Computed values

We ran DFT (LDA) on monoclinic Li₂GeO₃ (Cc) (remark: doubtful: it includes the strain energy of another functional's geometry) and found that its E_form is -2.23 eV/atom.
When Be2Si2P3Sb (C2) is calculated with optPBE-vdW, the E_form is -0.25 eV/atom.
When tetragonal Zn₂PdMo (P4/mmm) is calculated with OFR2, the E_form is -0.15 eV/atom.
We ran DFT-r2SCAN on trigonal Au₂LaCaAs₂ (P3̄m1) and found that its E_form is -1.05 eV/atom.
We ran WC on monoclinic Li₃RbCsI₅ (Cm) and found that its E_form is -1.64 eV/atom.
We ran DFT-r2SCAN on hexagonal Y₂O₂S (P6₃/mmc) and found that its E_form is -3.56 eV/atom.
We ran PET-MAD-S 1.6 (machine-learned potential) on NaLiSn2I6 (R3) and found that its E_form is -1.02 eV/atom.
When tetragonal Pt₄Ir (I4/m) is calculated with PET-OMat-S (machine-learned potential), the E_form is 0.04 eV/atom.
When orthorhombic NiIrMoW (Pmmm) is calculated with r2SCAN+rVV10, the E_form is -0.12 eV/atom.
We ran DFT-r2SCAN on tetragonal Al₂STe₂ (I4₁md) and found that its E_form is -0.69 eV/atom.
We ran DFT-PBEsol on trigonal GePb₅C₂ (P3m1) and found that its E_form is 0.81 eV/atom.
We ran r2SCAN-L on Ta3AuZn2 (P4/mmm) and found that its E_form is 0.00 eV/atom.
We ran DFT-PBEsol on tetragonal W₃Ge (P4/mmm) and found that its E_form is 0.32 eV/atom.
We ran DFT-HSE06 on CuAgZn2 (Fm-3m) and found that its E_form is -0.06 eV/atom.
When monoclinic TiZrSr₂O₆ (Pm) is calculated with SevenNet-0 (machine-learned potential), the E_form is -3.17 eV/atom.
When monoclinic SnInCu₁₀ (C2/m) is calculated with DFT-PBEsol (remark: doubtful: it relaxed to a cell whose proportions differ from the given one's by over 8%), the E_form is 0.02 eV/atom.